{"formula": "YRh4B4", "sg": "P42/nmc", "xc": "DFT (r2SCAN)", "resistivity times mean free path along worst axis [×10⁻¹⁶ Ω m²]": 17.2}
{"formula": "Cu₂O₃", "sg": "Cmmm", "xc": "DFT (r2SCAN)", "resistivity times mean free path along worst axis [×10⁻¹⁶ Ω m²]": 111, "spin polarisation of current [%]": 27}
{"formula": "Co₂Ir", "sg": "Cmcm", "xc": "DFT (r2SCAN)", "resistivity times mean free path along worst axis [×10⁻¹⁶ Ω m²]": 14.2, "spin polarisation of current [%]": 13}
{"formula": "La2PdAl10", "sg": "I4/mmm", "xc": "DFT (r2SCAN)", "resistivity times mean free path along worst axis [×10⁻¹⁶ Ω m²]": 66.1}
{"formula": "V4MnFe", "sg": "C2/m", "xc": "DFT (r2SCAN)", "resistivity times mean free path along worst axis [×10⁻¹⁶ Ω m²]": 20.7}
{"formula": "Mg₂AgAu₄In", "sg": "R3̄m", "xc": "DFT (r2SCAN)", "resistivity times mean free path along worst axis [×10⁻¹⁶ Ω m²]": 13.1}
{"formula": "Zr₃Mn₂Ni₄", "sg": "P1̄", "xc": "DFT (r2SCAN)", "resistivity times mean free path along worst axis [×10⁻¹⁶ Ω m²]": 19.6, "spin polarisation of current [%]": 48}
{"formula": "BaPt6Al12", "sg": "R-3m", "xc": "DFT (r2SCAN)", "resistivity times mean free path along worst axis [×10⁻¹⁶ Ω m²]": 79.6}
{"formula": "Cr₃GeN", "sg": "P4̄2₁m", "xc": "DFT (r2SCAN)", "resistivity times mean free path along worst axis [×10⁻¹⁶ Ω m²]": 43.4}
{"formula": "Mg4PtSn3", "sg": "P4/mmm", "xc": "DFT (r2SCAN)", "resistivity times mean free path along worst axis [×10⁻¹⁶ Ω m²]": 16.9}
{"formula": "Ti₃Si", "sg": "P6₃/mmc", "xc": "DFT (r2SCAN)", "resistivity times mean free path along worst axis [×10⁻¹⁶ Ω m²]": 19.3}
{"formula": "V2RhPd2Pt", "sg": "Pmc21", "xc": "DFT (r2SCAN)", "resistivity times mean free path along worst axis [×10⁻¹⁶ Ω m²]": 38.3}